CsCl-type IrAl(110) with one adsorbed H atom per cell, 101 Å² surface cell
functional: DFT-r2SCAN
d(Ir–H), mean over bonds between added atoms and substrate: 1.61 angstrom

(100) surface of fcc iridium covered by an ordered hydrogen overlayer of one atom per primitive surface cell, 1×1 surface unit cell
functional: DFT-r2SCAN
remark: the layer's order was imposed
d(Ir–H), mean over bonds between added atoms and substrate: 1.78 angstrom